Computed values

When the (001) surface of HfAu2 (I4/mmm) (ending in Au over Hf) is calculated with r²SCAN, the surface energy γ is 1.68 J/m^2.
We ran r²SCAN+rVV10 on the (114) surface of CdZn3Se4 (P-4m2) (ending in CdZn3Se4 over CdZn3Se4) and found that its surface energy γ is 0.52 J/m^2.